- Cs3SbOSe3 (Cmc21): r2SCAN+rVV10 formation energy -1.21 eV/atom
- SrRb2P2O7 (C2/c): r2SCAN computed VBM–CBM gap 5.53 eV
- AuKS (Cmcm): r2SCAN+rVV10 computed Kane energy at the minimum direct band gap 0.50 eV
- LaSnH (Cmcm): r2SCAN density 6.72 g cm⁻³, formation energy with respect to competing phases -47 meV per atom, E_coh 3.99 eV/atom, total DOS at the Fermi energy 0.22 per eV per atom
- Pd2Lu (I4/mmm): r2SCAN density 11.88 g cm⁻³, formation energy with respect to competing phases 134 meV per atom, E_coh 5.00 eV/atom, total DOS at the Fermi energy 0.53 per eV per atom
- HfTaPb5Te (P4/nmm): r2SCAN+rVV10 formation energy -0.08 eV/atom
- AuTeSe (P2/c): r2SCAN+rVV10 computed VBM–CBM gap 0.00 eV
- NbZr2CN2 (P-3m1): the learned potential PET-MAD, at its own relaxed structure and not DFT's V0 (MLIP-relaxed structure) 11.96 Å3/atom, ML-potential energy of formation for structures optimised with the same potential -1.390 eV/atom, MLIP energy above competing phases (MLIP-relaxed structures) 121 meV per atom
- GaAg3Te2I2 (P-4m2): r2SCAN+rVV10, averaged at 300 K direction-averaged hole mass 0.84 mₑ
- MnP-type WP, spin polarisation off: r2SCAN density 12.27 g cm⁻³, E_coh 6.07 eV/atom, total DOS at the Fermi energy 0.37 per eV per atom [expt.: WP (Pnma): density 12.365 g/cm³ (X-ray)]
- TaNb4Sb2Te2 (C2/m): r2SCAN+rVV10 computed VBM–CBM gap 0.00 eV
- Sr2GeTeSe3 (Ama2): r2SCAN formation energy -1.41 eV/atom